Simulation summary

Within HSE06 ΔSCF on r²SCAN+rVV10 geometries, a surface Hf atom (bonded to 6 O; 1.9 Å below the surface's top heavy atom; one of 6 alike) of hydroxyl-covered monoclinic HfO₂(-111) with OH densities of 2.3 nm⁻² (terminal) and 2.3 nm⁻² (bridging) (remark: its lab check passed, but had no case like this; its calibration, in a metal, may not carry over; less sure for a transition metal in a compound) is found to have a Hf 4f7/2 CEBE (vs. vacuum, calibrated to one measured line) of 21.51 eV.
A Hf atom (in a molecule with no bond to the surface; bonded to 12 C) of intact adsorbed HfCp2Me2 on a-SiO₂ with OH coverage of 4.1 nm⁻² (coverage 0.69 per nm²) was studied in PBEsol ΔSCF on r²SCAN+rVV10 geometries (remark: its lab check passed, but had no case like this; one small patch, and a learned potential made the glass; the surface is metastable, as it has a lower form; its calibration, in a metal, may not carry over; less sure for a transition metal in a compound), where its binding energy Eb of the hafnium 4f7/2 level with respect to the vacuum level of the surface without adsorbates (calibrated to one measured line) equals 20.57 eV.
A Hf atom (in Cl3Hf; bonded to 3 Cl, and to 3 O of the surface) of the adsorbed product of the step HfCl4 → HfCl3* + Cl* on bare rutile TiO2(110) (coverage 0.87 per nm²) was studied in r²SCAN ΔSCF on r²SCAN+rVV10 geometries (remark: its lab check passed, but had no case like this; its calibration, in a metal, may not carry over; the product may have lower forms; less sure for a transition metal in a compound), where its binding energy Eb of the hafnium 4f7/2 level with respect to the vacuum level of the surface without adsorbates (calibrated to one measured line) equals 22.56 eV.
Within HSE06 ΔSCF on r²SCAN+rVV10 geometries, a Hf atom (in C9H24HfN3; bonded to 3 N, and to 3 O of the surface) of the adsorbed product of the step O-H* + Hf(NEtMe)4 → O-Hf(NEtMe)3* + HNEtMe on hydroxylated α-Al2O3(0001), with 15.3 bridging OH per nm² (coverage 0.73 per nm²) (remark: its lab check passed, but had no case like this; its calibration, in a metal, may not carry over; the product may have lower forms; less sure for a transition metal in a compound) is found to have a binding energy Eb of the hafnium 4f7/2 level with respect to the vacuum level of the surface without adsorbates (calibrated to one measured line) of 19.15 eV.
A Hf atom (bonded to 4 N, and to O of the surface) of intact adsorbed Hf(NMe2)4 on Ru(0001)-(2×2) with 0.25 ML of O in hcp sites (coverage 0.99 per nm²) was studied in RPBE ΔSCF on r²SCAN+rVV10 geometries (remark: its lab check passed, but had no case like this; its calibration, in a metal, may not carry over; less sure for a transition metal in a compound), where its Hf 4f7/2 binding energy (referenced to the Fermi level, calibrated to one measured line) equals 15.19 eV.
A Hf atom (in Cl2Hf; bonded to 2 Cl, and to 4 N of the surface) of the adsorbed product of the step N-H* + N-HfCl3* → (N)2HfCl2* + HCl (earlier: HfCl4 binds at N-H and loses Cl as HCl) on β-Si₃N₄(0001) surface with 6.0 NH₂ and 6.0 NH groups per nm² (coverage 0.67 per nm²) was studied in r²SCAN ΔSCF on r²SCAN+rVV10 geometries (remark: its lab check passed, but had no case like this; its calibration, in a metal, may not carry over; the product may have lower forms; less sure for a transition metal in a compound), where its binding energy Eb of the hafnium 4f7/2 level with respect to the vacuum level of the surface without adsorbates (calibrated to one measured line) equals 20.10 eV.
A Hf atom (bonded to 4 Cl, and to 2 O of the surface) of intact adsorbed HfCl4 on a-InGaZnO₄ with OH coverage of 6.9 nm⁻² (coverage 0.86 per nm²) was studied in PBEsol ΔSCF on r²SCAN+rVV10 geometries (remark: its lab check passed, but had no case like this; one small patch, and a learned potential made the glass; the surface is metastable, as it has a lower form; its calibration, in a metal, may not carry over; a bond of the surface opens; less sure for a transition metal in a compound), where its binding energy Eb of the hafnium 4f7/2 level with respect to the vacuum level of the surface without adsorbates (calibrated to one measured line) equals 20.84 eV.
A Hf atom (in Cl3Hf; bonded to 3 Cl, and to 2 N of the surface) of the adsorbed product of the step N-H* + HfCl4 → N-HfCl3* + HCl on GaN(10-10) fully covered with Ga-NH₂ and N-H groups (one NH₂ per top Ga, one H per top N) (coverage 1.01 per nm²) was studied in r²SCAN ΔSCF on r²SCAN+rVV10 geometries (remark: its lab check passed, but had no case like this; its calibration, in a metal, may not carry over; the product may have lower forms; less sure for a transition metal in a compound), where its binding energy Eb of the hafnium 4f7/2 level with respect to the vacuum level of the surface without adsorbates (calibrated to one measured line) equals 20.53 eV.
A Hf atom (bonded to 4 Cl, and to 2 Si of the surface) of intact adsorbed HfCl4 on bare Si(100), with buckled dimers (p(2×2)) (coverage 0.85 per nm²) was studied in r²SCAN ΔSCF on r²SCAN+rVV10 geometries (remark: its lab check passed, but had no case like this; its calibration, in a metal, may not carry over; at best metastable, as a reacted form is lower; less sure, as electrons probably drifted into a level that the hole pulls down; less sure for a transition metal in a compound), where its binding energy Eb of the hafnium 4f7/2 level with respect to the vacuum level of the surface without adsorbates (calibrated to one measured line) equals 22.21 eV.
A Hf atom (bonded to 3 N and 5 C, and to N of the surface) of intact adsorbed HfCp(NMe2)3 on clean TiN(100) surface (coverage 0.86 per nm²) was studied in PBEsol ΔSCF on r²SCAN+rVV10 geometries (remark: its lab check passed, but had no case like this; its calibration, in a metal, may not carry over; less sure for a transition metal in a compound), where its Hf 4f7/2 binding energy (referenced to the Fermi level, calibrated to one measured line) equals 16.19 eV.